Computed values

formula & system & method & remark & result \\
\hline
free-standing puckered GeSe ML with O at one Se site & - & hybrid DFT (HSE06) & one charge is never the lowest in HSE06 (negative U); an unsure charge correction; a charge is only barely stable; such values missed their lab check & ε(-1/-2) − E$_{v}$ 1.74 eV; E$_{c}$ − ε(-1/-2) 0.17 eV; position of the -1/-2 defect transition level relative to E$_{vac}$ -3.37 eV \\
the gas-phase dissociative electron attachment e⁻ + Mn(O2CH)2 → Mn(O2CH) + O2CH⁻ & - & ωB97M-V//ωB97X-D3(BJ) & not checked against measurements & minimum energy thermochemically required for the reaction at 0 K 1.54 eV \\
HNMe2 adsorbed on a free monolayer of WSe2 & molecular adsorbate, areal density 0.66 nm⁻² & r2SCAN+rVV10 & - & adsorption-induced deformation energy of the surface 0.00 eV; E(adsorbate in adsorbed geometry) − E(relaxed free adsorbate) 0.00 eV; interaction energy of adsorbate and substrate frozen in their adsorbed geometries -0.37 eV; nonlocal dispersion contribution to the adsorption energy -0.23 eV \\
Ge(100)-(2×1) surface made up of H–Ge–Ge–OH dimers with all OH groups on one side of the row & band of the antisymmetric deformation of CH3 bonded to N (mixed with the antisymmetric deformation of CH3 bonded to C; scissor of CH2 bonded to C and N; 6 modes per cell) at the reacting site after the step O-H* + Hf(NEtMe)4 → O-Hf(NEtMe)3* + HNEtMe, cell area 1.3 nm² & r2SCAN+rVV10 & the product may have lower forms & relative contribution of the named vibration to the band 72 % \\
gas-phase dissociative ionization e⁻ + Mo(NtBu)(OH)2 → Mo(NtBu)(OH) + OH⁺ + 2 e⁻ & - & r2SCAN-D4//ωB97X-D3(BJ) & not checked against measurements; a ground state's spin is unsure & minimum energy thermochemically required for the reaction at 0 K 17.10 eV \\
clean Cu(111) surface & reaction Ru(EtCp)2 → C14H17Ru* + H* (by C-H scission; Ru(EtCp)2 = bis(ethylcyclopentadienyl)ruthenium) at a full inhibitor layer of 3-hexyne (bound by hexyne → C6H9* + ½ H2; 2.7 per nm²), in-plane cell area 1.48 nm², pressure of the gas 10 Pa & transition-state theory on r2SCAN+rVV10 & not checked against measurements; an unconfirmed saddle; the inhibitors move aside, over an unknown barrier; with estimated vibrations & activation energy for reaction out of the adsorbed state from the Arrhenius equation at 250 °C 1.59 eV; log10(ν / s⁻¹) of the reaction out of the adsorbed state at 250 °C 13.9; lg(k/s⁻¹) for the reaction starting from the adsorbed state, 250 °C -1.4; log10(k_−1/s⁻¹) for the reverse step at 250 °C 5.9; log10 γ (γ = reaction probability per collision) at 250 °C -14.3 \\
α-cristobalite SiO2(101) with 4.9 single silanols per nm² & surface O atom (bonded to H and Si, and to Mg of the adsorbate; 0.2 Å above the adsorbate-free surface's top heavy atom) beside intact adsorbed MgCp2, coverage 0.61 per nm² & r2SCAN on r2SCAN+rVV10 geometries & partly dissociated, with a bond stretched by over 18% & Bader atomic charge q(O) in the electronic ground state -1.53 e; Bader charge on O in the core-hole state, including the charge of the hole -0.94 e \\
dissociative electron capture by gaseous C$_{2}$HCl$_{3}$ to form atomic chlorine and CHClCCl⁻ (a loose cluster of fragments) & parent molecule: trichloroethylene & ωB97M-V//ωB97X-D3(BJ) & not checked against measurements & minimum energy thermochemically required for the reaction at 0 K 0.89 eV \\
bare Co(0001) & C atom (bonded to O and Mo, and to 2 Co of the surface) of intact adsorbed Mo(CO)6, coverage 1.19 per nm² & RPBE ΔSCF on r2SCAN+rVV10 geometries & its lab check passed, but had no case like this; at best metastable, as a reacted form is lower & C 1s XPS peak position on a Fermi-referenced binding-energy scale calibrated with one measured line 285.59 eV \\
the gas-phase ion-pair formation e⁻ + CoH2 → CoH⁺ + H⁻ + e⁻ & - & B2GP-PLYP-D3(BJ)//ωB97X-D3(BJ) & not checked against measurements & minimum energy thermochemically required for the reaction at 0 K 9.84 eV \\
antipolar orthorhombic (Pbca) Hf0.5Zr0.5O2 with Y on 6.25% of the cation sites and compensating vacancies on 1.56% of the O sites & clamped to the polar phase's (001) plane at -3% biaxial strain, in its own lowest orientation, one quasi-random Hf15Zr15Y2O63 cell & DFT-LDA & not checked against measurements & total energy difference with respect to the Pca2_1 ferroelectric film -85.3 meV per formula unit \\
gas-phase ion-pair formation e⁻ + i-C3F7I → i-C3F7⁺ + I⁻ + e⁻ & parent molecule: heptafluoro-2-iodopropane & PBE0-D3(BJ)//ωB97X-D3(BJ) & not checked against measurements & minimum energy thermochemically required for the reaction at 0 K 9.10 eV \\